Formula  Symmetry  System  Method  Remark  Result
monoclinic N4Sr2TiZn2  #11  -  DFT-r2SCAN  -  density 5.10 g/cm³; cohesive energy 4.29 eV/atom
Ti3N4  Cmcm  -  DFT-r2SCAN  -  volume 9.8 Å³ per atom
orthorhombic B13CTm  #46  -  DFT-r2SCAN  4f moments left out  net moment 0.00 μB per atom
orthorhombic F4O4OsScTl4  #65  -  DFT-HSE06  -  computed band gap 2.17 eV
Cu7Ni2H6Si12CO38  P-1  -  r2SCAN+U+rVV10  -  density 3.55 g/cm³; energy above competing phases 33 meV/atom
orthorhombic Al4In2Mn3Se5Te7  #25  -  r2SCAN+rVV10  -  density 4.77 g/cm³; cohesive energy 3.59 eV/atom
orthorhombic AsTaTe  #71  (001) slab  DFT-r2SCAN  -  surface energy 0.25 J/m²
tetragonal RhTaZn  #123  -  DFT-r2SCAN  -  density 12.78 g/cm³; energy above competing phases 36 meV/atom; cohesive energy 5.41 eV/atom; states at Fermi level 0.57 per eV per atom